Calculated properties

Compound	Symmetry	Method	Lowest q = 0 optical phonon frequency ν_opt (minus sign if imaginary) [cm⁻¹]	Direction-averaged lattice contribution to the thermal conductivity at 300 K [W/(m K)]	Mean κ_lat of the monoisotopic crystal at T = 300 K [W/(m K)]
Hf3ZrSe8	P2/m	DFT (r2SCAN)	48.59	2.590	2.616